Calculated properties

Calculations on GeSn (Iba2) with PET-OMAD-S (machine-learned potential) yield an enthalpy of mixing ΔH_mix with respect to pure Ia-3 tin and Ia-3 germanium of 30.38 meV atom⁻¹.
With rSCAN, we obtain for GeSn3 (Cc) (remark: doubtful: it includes the strain energy of another functional's geometry) an enthalpy of mixing ΔH_mix with respect to pure Ia-3 tin and Ia-3 germanium of 14.62 meV atom⁻¹.